DFT results

Crystal	Space group	Case	Functional	Remark	Formation energy [eV]
ScInAl6N8	P3m1	neutral Sc-on-In antisite, 64-atom cell, from the pure elements	PBEsol	-	-3.98
trigonal Ga$_4$B$_2$As$_5$Sb	P3m1, no. 156	neutral As antisite on the B site ($\mathrm{As_{B}}$) (site 2 of 2), supercell size: 36 atoms, reference: pure elements	r2SCAN	-	-0.29
rhombohedral Y$_2$MnZrS$_6$	R3, no. 146	neutral interstitial S ($\mathrm{S_{i}}$), supercell size: 30 atoms, reference: pure elements	MACE-MPA-0 (machine-learned potential)	-	0.67
orthorhombic MgScPt	Pnma, no. 62	neutral Pt monovacancy ($\mathrm{V_{Pt}}$), supercell size: 24 atoms, reference: pure elements	LDA	doubtful: it includes the strain energy of another functional's geometry	3.04
PbCd5S3Te3	Cm	neutral S-on-Te antisite (next to 4 Cd), 36-atom cell, from the pure elements	PET-OMAD-S+D3(BJ) (machine-learned potential)	-	-0.56
rhombohedral FrKCl$_2$	R$\bar{3}$m, no. 166	neutral interstitial K ($\mathrm{K_{i}}$), supercell size: 28 atoms, reference: pure elements	r2SCAN	doubtful	1.94
tetragonal Mg$_4$In$_2$N	I4$_1$/amd, no. 141	neutral Mg monovacancy ($\mathrm{V_{Mg}}$) (11-fold site), supercell size: 28 atoms, reference: pure elements	WC	doubtful: it includes the strain energy of another functional's geometry	1.35
tetragonal MgSc$_2$Al$_9$	P4/mmm, no. 123	neutral Al antisite on the Sc site ($\mathrm{Al_{Sc}}$), supercell size: 48 atoms, reference: pure elements	r²SCAN+D3(BJ)-ATM	-	2.48
trigonal Ta$_2$Nb$_3$C$_2$N$_3$	P3m1, no. 156	neutral Nb monovacancy ($\mathrm{V_{Nb}}$) (site 2 of 3), supercell size: 40 atoms, reference: pure elements	r2SCAN	-	3.99
CoAl5	I4/mcm	neutral Al vacancy (2-fold site), 24-atom cell, Co-rich	r2SCAN	-	1.59
tetragonal TiAg$_2$Al$_9$	P4/mmm, no. 123	neutral Al monovacancy ($\mathrm{V_{Al}}$) (site 1 of 4), supercell size: 48 atoms, reference: pure elements	PBEsol	-	0.86
YInI$_6$	-	neutral Y monovacancy ($\mathrm{V_{Y}}$) in a sheet, supercell size: 32 atoms, reference: pure elements	PBEsol	-	7.95
rhombohedral Mg$_3$Zn$_4$S$_2$Se$_5$	R3m, no. 160	neutral Zn monovacancy ($\mathrm{V_{Zn}}$) (site 1 of 4), supercell size: 42 atoms, reference: pure elements	r2SCAN	-	3.94
Hf8C2N3	C2/m	neutral Hf vacancy (next to 2 C and 2 N), 26-atom cell, from the pure elements	HSE06	doubtful: it includes the strain energy of another functional's geometry	4.99
MnFe4CoNi2	P2/m	neutral Mn-on-Ni antisite, 32-atom cell, from the pure elements	vdW-DF2	doubtful: it includes the strain energy of another functional's geometry	-0.04
triclinic Ti$_4$CO$_5$	P$\bar{1}$, no. 2	neutral Ti monovacancy ($\mathrm{V_{Ti}}$) (next to 2 C and 4 O), supercell size: 30 atoms, reference: pure elements	PBEsol	-	4.45
rhombohedral Ag$_4$Al$_3$	R3, no. 146	neutral Al antisite on the Ag site ($\mathrm{Al_{Ag}}$) (site 1 of 2), 28-atom cell, Ag-rich growth conditions	r2SCAN	-	0.27
hexagonal Ba$_3$Sr$_3$As$_4$P$_2$	P$\bar{6}$2m, no. 189	neutral Cu at an interstitial site ($\mathrm{Cu_{i}}$), supercell size: 36 atoms, reference: pure elements	LDA	doubtful: it includes the strain energy of another functional's geometry	1.35
orthorhombic Ga$_2$Al$_3$PAs$_4$	Imm2, no. 44	neutral Ga monovacancy ($\mathrm{V_{Ga}}$) (next to 4 As), supercell size: 30 atoms, reference: pure elements	r2SCAN	-	4.24
ZnAl	P4/nmm	neutral Zn-on-Al antisite, 32-atom cell, Zn-rich	optB88-vdW	doubtful: it includes the strain energy of another functional's geometry	-0.10
monoclinic CaWO$_4$	P2/c, no. 13	neutral Ar at an interstitial site ($\mathrm{Ar_{i}}$), supercell size: 24 atoms, reference: pure elements	HSE06	-	5.33
monoclinic TaWSi$_4$	C2/m, no. 12	neutral B at an interstitial site ($\mathrm{B_{i}}$), supercell size: 36 atoms, reference: pure elements	LDA	doubtful: it includes the strain energy of another functional's geometry	0.51
trigonal Ta$_3$TiV$_2$C$_6$	P3m1, no. 156	neutral Ta monovacancy ($\mathrm{v_{Ta}}$) (site 3 of 3), supercell size: 48 atoms, reference: pure elements	MS0	doubtful: it includes the strain energy of another functional's geometry	3.82
tetragonal MoCoNi$_2$	I4/mmm, no. 139	neutral H at an interstitial site ($\mathrm{H_{i}}$), supercell size: 36 atoms, reference: pure elements	HSE06	doubtful: it includes the strain energy of another functional's geometry	-0.16